Formula & Case & Method & Remark & Zr 3d5/2 BE (vs. E$_{vac}$ of the adsorbate-free surface, one-point calibration to experiment) [eV] \\
\hline
bare monoclinic ZrO2(-111) & surface Zr atom (bonded to 5 O, and to O of the adsorbate; 1.0 Å below the adsorbate-free surface's top heavy atom) beside reacted tBuOH (split into C4H9O (on Zr) and H (on O)), coverage 0.75 per nm² & PBEsol ΔSCF on r2SCAN+rVV10 geometries & its lab check passed, but had no case like this; its calibration, in a metal, may not carry over; other products may be lower; less sure for a transition metal in a compound & 186.29 \\